YP5 (P21/m, #11), temperature: 300, bands: hse06, carriers: holes, doping: 19 by strained cells' stresses (r²SCAN) -> longitudinal modulus, as AMSET was given it 132 GPa
GaPN2 (Pc, #7), temperature: 300, bands: hse06, carriers: holes, doping: 19 by strained cells' stresses (r²SCAN) -> longitudinal modulus, as AMSET was given it 253 GPa